With LAK with a full core hole on r2SCAN geometries, we obtain for an O atom (neighbours Zn at 2.00 Å (which has 4 O), In at 2.04 Å (4 O), In at 2.08 Å (5 O)) in low-density amorphous InGaZnO₄ (5.24 g/cm³) (defect-free, quenched sample 8, 1 eV broadening, energy scale calibrated to ZnO's measured peak) (remark: such values missed their lab check; a learned potential made the glass) an onset energy of the oxygen K-edge NEXAFS spectrum at the 0.25 Mb level of 530.94 eV, an O K-edge XAS centroid (528–548 eV) of 538.31 eV, an oxygen K-edge absorption peak energy (1st of 2 peaks) of 532.6 eV and an E_peak (O K-edge XAS, 2nd of 2 peaks) of 539.4 eV.